| Crystal | System | Method | Remark | Adsorption energy (negative if bound) [eV] |
|---|---|---|---|---|
| C<sub>2</sub>H<sub>6</sub> adsorbate on the (101) surface of α-cristobalite SiO<sub>2</sub> bearing 2.4 Me3SiO– and 2.4 OH groups per nm² | undissociated, 0.61 molecules/nm² | ωB97M-V//r2SCAN+rVV10 | not checked against measurements; one of several forms of this termination | -0.35 |